## freestanding HfO$_2$ membrane with (001) faces and 6 cation layers, derived from the monoclinic P21/c polymorph, 2 Sm_Hf and 1 V_O in a bare 2×1 cell of 53 Å², dopants in the first subsurface cation layer
PBEsol on r2SCAN+rVV10 geometries results
remark: the same calculation in r2SCAN+rVV10 missed its lab check; includes a move of the O vacancy to the surface; the doped film is only metastable with the dopants in the middle
Sm dopant segregation energy from the center of the film (negative favors segregation): -0.419 eV per Sm

## freestanding Hf$_{0.5}$Zr$_{0.5}$O$_2$ membrane with ($\bar{1}$11) faces and 6 cation layers, derived from the monoclinic P21/c polymorph, Hf/Zr alternating planes, non-passivated, 2 Sm_Hf and 1 V_O in each 44 Å² cell, dopants placed in the second cation layer
r2SCAN+rVV10 results
remark: this method missed its lab check; includes a move of the O vacancy to the surface
Sm dopant segregation energy from the center of the film (negative favors segregation): -0.530 eV per Sm